Computed values

Task: estimate the DFT-r2SCAN result for interstitial Li at the Si core of the 30° Shockley partial in SiC (F-43m) (Burgers vector 1/6⟨112⟩, line along ⟨110⟩, glide plane (111), core structure: glide set, with its core atoms paired along the line, one defect per 12.3 Å of line).
Answer: Li nearest-neighbour distance at the dislocation core (q = +1) 2.03 Å, Loewdin partial charge of the lithium atom at the dislocation core, for overall defect charge +1 0.79 e, separation between the most favourable binding site and the centre of the dislocation core in charge state +1 0.6 Å and percentage excess in Voronoi volume, in the pristine core, at its preferred site in charge state +1 5.5 %